DFT results

compound, space group, system, functional, remark, result
TcSi, P213, "Zn substituting for Si, 1 in 16", r2SCAN meta-GGA, -, a-axis lattice constant 4.751 Å; avg. dopant–NN distance (13 neighbors) 2.736 Å; ΔV/V (per-atom volumes) 0.424 %
orthorhombic HfFe2PbO6, Amm2, "hydrogen at the oxygen position (HO) (next to 1 Fe and 1 Hf), 5.56% H doping", HLE16, not the ground state, net magnetic moment of the simulation cell (spin only) 29 μB; maximum site-projected spin moment 3.920 μB
alpha-YC2, -, "phosphorus at the carbon position (PC), 1 of 16 replaced", HISS, -, electronic density of states near the Fermi level (within about 0.4 eV) 0.197 states/eV per atom
cubic TiH2, -, "(111) surface, 12.6-Å-thick slab", GGA-PBEsol, -, work function 4.27 eV